Calculated properties

r2SCAN, for the best-conducting or the mean polarisation predicts that LiZrNi2 (space group Fm-3m, No. 225) (remark: above a zero of ε1 at 1.90 eV that is too damped to count) has an energy of the lowest plasmon for the best-conducting or the mean polarisation of 14.32 eV.
r2SCAN, for the best-conducting or the mean polarisation gives YIrP (space group I41md, No. 109) (wavelength: 1240, thickness: 10) an energy of the lowest plasmon for the best-conducting or the mean polarisation of 18.46 eV.
r2SCAN, for the best-conducting or the mean polarisation gives Heusler LiNi2Ge (space group Fm-3m) an energy of the lowest plasmon for the best-conducting or the mean polarisation of 17.35 eV.
r2SCAN, for the best-conducting or the mean polarisation gives Na8Ga26N25 (space group P3m1, No. 156) (wavelength: 1064, thickness: 10) an energy of the lowest plasmon for the best-conducting or the mean polarisation of 1.93 eV.
r2SCAN, for the best-conducting or the mean polarisation gives MgMoPt (space group F-43m, No. 216) an energy of the lowest plasmon for the best-conducting or the mean polarisation of 7.79 eV.
r2SCAN+rVV10, for the best-conducting or the mean polarisation predicts that ordered AgTe1.25Se0.75 (space group P-3m1, No. 164) has an energy of the lowest plasmon for the best-conducting or the mean polarisation of 17.83 eV.
PBEsol, for the best-conducting or the mean polarisation gives CaAgCd (space group Pnma, No. 62) (wavelength: 350, thickness: 10) an energy of the lowest plasmon for the best-conducting or the mean polarisation of 8.00 eV.
r2SCAN, for the best-conducting or the mean polarisation gives Cs2Hg3PbBi4 (space group P-4m2, No. 115) (remark: above a zero of ε1 at 0.65 eV that is too damped to count) an energy of the lowest plasmon for the best-conducting or the mean polarisation of 9.03 eV.
r2SCAN, for the best-conducting or the mean polarisation gives Ba2AcNb7O17 (space group P2/m, No. 10) (wavelength: 555, thickness: 200) (remark: above a zero of ε1 at 1.40 eV that is too damped to count) an energy of the lowest plasmon for the best-conducting or the mean polarisation of 13.73 eV.
r2SCAN+rVV10, for the best-conducting or the mean polarisation predicts that AuSn2P (space group R-3m, No. 166) has an energy of the lowest plasmon for the best-conducting or the mean polarisation of 15.86 eV.
r2SCAN+rVV10, for the best-conducting or the mean polarisation predicts that Zr2NCl2 (space group P-3m1, No. 164) has an energy of the lowest plasmon for the best-conducting or the mean polarisation of 11.51 eV.
r2SCAN, for the best-conducting or the mean polarisation gives Zr2MoRu (space group Fm-3m, No. 225) (wavelength: 633, thickness: 10) an energy of the lowest plasmon for the best-conducting or the mean polarisation of 12.12 eV.
r2SCAN, for the best-conducting or the mean polarisation gives HfPt2 (space group I4/mmm, No. 139) an energy of the lowest plasmon for the best-conducting or the mean polarisation of 11.66 eV.
r2SCAN, for the best-conducting or the mean polarisation predicts that YRu3B2 (space group P6/mmm) has an energy of the lowest plasmon for the best-conducting or the mean polarisation of 12.26 eV.
PBEsol, for the best-conducting or the mean polarisation gives YRuSn2 (space group Cmcm, No. 63) (wavelength: 633, thickness: 10) an energy of the lowest plasmon for the best-conducting or the mean polarisation of 15.34 eV.
r2SCAN, for the best-conducting or the mean polarisation predicts that AcNiSn3 (space group Cmmm, No. 65) has an energy of the lowest plasmon for the best-conducting or the mean polarisation of 12.67 eV.